[DFT-PBEsol] Si(100)-(2×1):H,OH (one of each per dimer, OH at the same end of every dimer in a row), band of the antisymmetric deformation of CH3 bonded to N (mixed with the antisymmetric deformation of CH3 bonded to C; the lower in wavenumber of 2 such; 3 modes per cell) at the reacting site after the step O-H* + Hf(NEtMe)4 → O-Hf(NEtMe)3* + HNEtMe, 1.2 nm² cell (remark: not checked against measurements; the product may have lower forms; rough, from few k-points): total in-plane IR intensity per cell (both components added) = 25 km/mol
[DFT-PBEsol] (101) surface of α-cristobalite SiO2 with 4.9 Q³ silanols/nm², band of the O-H stretch of OH bonded to Hf and Si (one mode per cell) at the reacting site before the step Hf-O-H* + SiH3(NiPr2) → Hf-O-SiH3* + HNiPr2 (earlier: HfCl4 binds at O-H and loses Cl as HCl, then H2O replaces the grafted group's Cl with OH, releasing HCl (three times)), 1.6 nm² cell (remark: not checked against measurements): out-of-plane IR intensity per cell = 23 km/mol